We ran r²SCAN on amorphous indium tungsten oxide (In:W = 14:1 in atomic ratio) with interstitial hydrogen (H bound to a pair of In atoms at distances of 1.85 and 2.03 Å, q = -1, no O closer to H than the one at 2.38 Å) (remark: a learned potential made the glass; this method's wavenumbers just missed their lab check) and found that its highest harmonic wavenumber of H is 1492 cm-1 and its Bader charge of H is -0.45 e.

When one H sitting in an O vacancy of amorphous In-Mg oxide having In:Mg = 5:1 (charge +1, with H bonded to In at 1.91 Å, Mg at 2.29 Å, In at 2.33 Å, and 2.75 Å from the nearest O) is calculated with r²SCAN (remark: a learned potential made the glass; this method's wavenumbers just missed their lab check), the highest harmonic wavenumber of H is 1226 cm-1 and the Bader charge of H is -0.55 e.

When interstitial hydrogen in amorphous indium tin zinc oxide (In:Sn:Zn = 4:1:1) (q = -1, H–Sn = 1.75 Å, nearest O at 2.53 Å from H) is calculated with r²SCAN (remark: a learned potential made the glass; this method's wavenumbers just missed their lab check), the highest harmonic wavenumber of H is 1682 cm-1 and the Bader charge of H is -0.35 e.

We ran r²SCAN on amorphous indium tin oxide (In:Sn = 9:1 in atomic ratio) with interstitial hydrogen (q = -1, H–In = 1.71 Å, nearest O at 2.36 Å from H) (remark: a learned potential made the glass; this method's wavenumbers just missed their lab check) and found that its highest harmonic wavenumber of H is 1813 cm-1 and its Bader charge of H is -0.32 e.

When interstitial H in amorphous In-Hf oxide (In:Hf = 5:1) (charge -1, with H bonded to In at 1.91 Å, In at 1.97 Å, In at 2.32 Å, and 2.45 Å from the nearest O) is calculated with r²SCAN (remark: a learned potential made the glass; this method's wavenumbers just missed their lab check), the highest harmonic wavenumber of H is 1424 cm-1 and the Bader charge of H is -0.50 e.

We ran r²SCAN on interstitial H in amorphous In-Ga oxide (In:Ga = 3:1) (charge -1, with H bonded to Ga at 1.60 Å, and 2.34 Å from the nearest O) (remark: a learned potential made the glass; this method's wavenumbers just missed their lab check) and found that its highest harmonic wavenumber of H is 1786 cm-1.

We ran r²SCAN on amorphous indium tin oxide (In:Sn = 5:1 in atomic ratio) with interstitial hydrogen (H bound to a pair of In atoms at distances of 1.84 and 1.84 Å, q = -1, no O closer to H than the one at 2.45 Å) (remark: a learned potential made the glass; this method's wavenumbers just missed their lab check) and found that its highest harmonic wavenumber of H is 1758 cm-1 and its Bader charge of H is -0.42 e.